Calculated properties

Task: estimate the SevenNet-l3i5 (machine-learned potential) result for Ta2Nb2CN3 (Cm) ([100] axis strained by -3%, remaining dimensions unchanged).
Answer: strain energy per atom 15.55 meV atom⁻¹ and uniaxial stress (+ tensile, − compressive) -15.31 GPa